When interstitial H near the interface of Al2O3 on Ge(001) (0.3 Å into the Ge from interface 2, the lower (001) face of Ge against Al2O3, bonded to 1 O at charge +1, bonded to 1 O at charge -1) is calculated with HSE06 (remark: one site in one model; the H stays a proton, with its electrons on the stack's own atoms; its depth differs with its charge; this method missed its lab check), the ε(+1/-1) − E_VBM, Ge is 0.42 eV, the trap level depth Ec − Et for the +1/-1 transition, relative to Ec of germanium is 0.24 eV, the (+1/-1) charge transition level above the a-Al2O3 VBM is 2.68 eV and the trap level (+1/-1) below EC of a-Al2O3 is 2.76 eV.
We ran r²SCAN on an O vacancy with added F near the interface of GeO2 on Ge(001) (0.4 Å into the amorphous GeO2 from interface 1) (remark: one site in one model; a metastable level in HSE06; the same calculation in HSE06 missed its lab check) and found that its ε(+1/0) − E_VBM, Ge is 0.24 eV.
When V_O near the HfO2/Ge(001) interface (0.4 Å into the amorphous HfO2 from interface 1, the upper (001) face of Ge against HfO2, at a site bonded to 2 Ge + 1 Hf) is calculated with r²SCAN (remark: one site in one model; one charge is only metastable; a nearby site is lower; a lower state of another sort isn't counted; includes a wider rearrangement of the stack; the carrier is trapped on other atoms nearby; a lower structure may be missing; a broken-symmetry spin state; the same calculation in HSE06 missed its lab check), the ε(+2/+1) − E_VBM, Ge is -0.28 eV.